1. SrZn₂Bi₂ [P3̄m1]: PBEsol min. optical phonon freq. at Γ (imag. as negative) 26.88 cm⁻¹
2. Ta₂Mo₃VC₃ [P3m1]: PET-OMAD-S (machine-learned potential) (remark: without LO-TO splitting) ω_max(Γ) 669 cm⁻¹
3. Sc₃S₂ [R3̄m], +2.4% [0001] uniaxial strain: PBEsol resistivity ρ at 300 K 86 uOhm cm
4. WMoGe4 [Cmmm]: LDA DOS within ~0.2 eV of EF 0.258 states/eV per atom
5. B19 TiPt [Pmma], +3.38% shear strain between [100] and [010]: PBEsol+DMFT calculated band-gap energy 0.0 eV
6. BaCd2C3N6 [C2/m]: LDA calculated band-gap energy 2.3 eV
7. AgSn2 [Fm-3m], +1.6% biaxial strain in the (111) plane: PBEsol volume per atom 25 Å3/atom
8. TiCu₂Al [Fm3̄m]: r2SCAN-L DOS within ~0.2 eV of EF 0.425 states/eV per atom, mean Fermi speed 4.951 10⁵ m/s
9. CaBiTe₃ [C2/m]: HSE06 (remark: doubtful: it relaxed to a cell whose proportions differ from the given one's by over 8%; without LO-TO splitting) ω_max(Γ) 156 cm⁻¹
10. Cu₃Ni [R3̄m]: HSE06 calculated band-gap energy 0.0 eV; vs lab value: Cu0.75Ni0.25 (alloy, Fm-3m): band gap 0 eV (metallic, no gap)
11. BeTe [P4₂/mnm]: G0W0+BSE median optical transition energy E_med 5.435 eV
12. ordered Cd₀.₆Hg₀.₄Se₀.₂Te₀.₈ [R3m], (101̄0)-plane biaxial strain: -2.4%, cell clamped out of plane: SevenNet-0 (machine-learned potential) strain energy 10.46 meV/atom, mean in-plane stress σ∥ (positive = tensile) -2.065 GPa
13. ordered Rb₀.₅K₂.₅P [P3m1], +0.75% biaxial strain parallel to (0001): PBEsol strain energy 0.452 meV/atom, mean in-plane stress σ∥ (positive = tensile) 0.272 GPa
14. ordered Sn₀.₂₅Si₀.₇₅O₂ [C2/m], lattice fixed to that of GeSi₃O₈: mTASK calculated band-gap energy 6.7 eV
15. KLiSe [P4/nmm]: PET-OMAD-S (machine-learned potential) (remark: without LO-TO splitting) ω_max(Γ) 362 cm⁻¹
16. CaZn₂AlSi [Imm2]: r2SCAN lattice parameter a 4.046 angstrom, b-axis lattice constant 4.123 angstrom, lattice parameter c 10.92 angstrom, ρ 4.116 g/cm³, ⟨dNN⟩ 2.602 angstrom